Al$_{2}$CuSc$_{3}$ (space group P4/mmm)
functional: r2SCAN+SOC
D(E) averaged from about 0.4 eV below to about 0.4 eV above E$_{F}$: 0.614 states/eV per atom

CrHf$_{5}$N$_{6}$ (space group P2/m), neutral vacancy on the Hf sublattice (V$_{Hf}$) (site 1 of 3), simulation box of 24 atoms
functional: r2SCAN
D(E) averaged from about 0.4 eV below to about 0.4 eV above E$_{F}$: 0.256 states/eV per atom
spin polarization ratio near the Fermi energy: 1.30 %
net magnetic moment of the simulation cell (spin only): 4.89 μB
maximum site-projected spin moment: 2.380 μB

MgTaRh2 (space group I4/mmm)
functional: BEEF-vdW
D(E) averaged from about 0.4 eV below to about 0.4 eV above E$_{F}$: 0.475 states/eV per atom

Zn$_{4}$PdIr$_{2}$ (space group I4/mmm), neutral vacancy on the Pd sublattice (V$_{Pd}$), simulation box of 28 atoms
functional: HSE06
D(E) averaged from about 0.4 eV below to about 0.4 eV above E$_{F}$: 0.204 states/eV per atom

Mg3NiIn3Ge2 (space group P31m), neutral In vacancy, 27-atom cell
functional: r2SCAN
D(E) averaged from about 0.4 eV below to about 0.4 eV above E$_{F}$: 0.318 states/eV per atom

Nb5Si3 (space group P63/mcm), W substituting for Si, 16.7% W
functional: HISS
D(E) averaged from about 0.4 eV below to about 0.4 eV above E$_{F}$: 0.479 states/eV per atom

Sc3Pd4Ag (space group R-3m), La substituting for Sc (8-fold site), 1 in 12
functional: HSE06
D(E) averaged from about 0.4 eV below to about 0.4 eV above E$_{F}$: 0.461 states/eV per atom

Sc$_{3}$P (space group Pnma), Hf-on-Sc substitution (Hf$_{Sc}$) (3-fold site), 1 in every 24 substituted
functional: r2SCAN+D3(BJ)-ATM
D(E) averaged from about 0.4 eV below to about 0.4 eV above E$_{F}$: 0.877 states/eV per atom

AlCu$_{5}$Ag$_{6}$ (space group Amm2), neutral O in an interstitial position (O$_{i}$), simulation box of 36 atoms
functional: PBEsol
D(E) averaged from about 0.4 eV below to about 0.4 eV above E$_{F}$: 0.289 states/eV per atom

TaCr2 (space group Fd-3m), Au substituting for Cr, 1 in 16
functional: HSE03
D(E) averaged from about 0.4 eV below to about 0.4 eV above E$_{F}$: 0.672 states/eV per atom

Al$_{2}$Ga$_{2}$SrBa (space group P4mm)
functional: optB86b-vdW
D(E) averaged from about 0.4 eV below to about 0.4 eV above E$_{F}$: 0.360 states/eV per atom

LaYRh2Ge4 (space group C2/m), Pb substituting for Ge (site 2 of 3), 1 in 16
functional: r2SCAN
D(E) averaged from about 0.4 eV below to about 0.4 eV above E$_{F}$: 0.392 states/eV per atom